Simulation summary

At the r²SCAN level, tetragonal NiRuAl2 [P4/mmm] shows a C11 of 316 GPa, a C12 of 133 GPa, a C13 of 124 GPa, a C33 of 351 GPa, a C44 of 119 GPa and a C66 of 139 GPa.
At the HSE level, tetragonal Sr2BeSi2O7 [P-421m] shows a calculated band gap of 6.8 eV.
At the HSE level, PdAuTe3 [P21/m] shows a calculated band gap of 0.0 eV.
At the r²SCAN+U+rVV10 level, aubertite (CuAl(SO4)2Cl·14H2O) shows a Cu 3d PDOS per atom integrated over occupied states of 9.1, a mean energy of the filled copper 3d states measured from the valence band edge of -2.74 eV, an Al 3p PDOS per atom integrated over occupied states of 0.7, a mean energy of the filled aluminum 3p states measured from the valence band edge of -5.32 eV, a H 1s PDOS per atom integrated over occupied states of 0.4 and a mean energy of the filled hydrogen 1s states measured from the valence band edge of -7.13 eV.
According to HSE, monoclinic Ba3AsI2 [C2/m] has a calculated E_gap with SO coupling of 0.00 eV.
At the r²SCAN+rVV10 level, tetragonal Cs3Na2I3Cl2 [I4/mmm] shows a distance to the convex hull of 70 meV per atom, a cohesive energy per atom of 3.03 eV/atom, a ρ of 3.54 g cm⁻³ and an E_form (SOC) of -1.863 eV/atom.
At the r²SCAN level, tetragonal BaPd2InGe [P4/nmm] shows an imaginary dielectric function ε2 (interband only) at 3 eV of 7.2 and an imaginary dielectric function ε2 (interband only) at 5 eV of 6.2.
According to r²SCAN+rVV10, monoclinic NiCoSe4 [P2/m] has a ρλ product along the least favorable axis of 34.3 ×10⁻¹⁶ Ω m².
At the r²SCAN level, triclinic Na2Sn3F8 [P1] shows a ⟨q_Bader⟩(Na) of 0.91 e, a ⟨q_Bader⟩(Sn) of 1.56 e and a ⟨q_Bader⟩(F) of -0.81 e.
At the r²SCAN level, CaRh2In2 [P4/mbm] shows a mean Ca Bader volume of 13.7 Å3, a mean Rh Bader volume of 21.4 Å3 and a mean In Bader volume of 19.2 Å3.
At the HSE level, monoclinic K4Ti2(PO4)F9 [P21/c] shows a calculated band gap of 5.0 eV.
At the r²SCAN level, monoclinic Bi2O2S [C2/c] shows a density-of-states mass of conduction electrons of 1.4 m₀, an effective density of states at the conduction band edge at 300 K of 4.1e+19 cm^-3, a CB1–CB2 separation of 0.48 eV, a hole mass of 1.2 m₀, a hole DOS mass mdh of 2.7 m₀ and a NV (300 K) of 1.1e+20 cm^-3.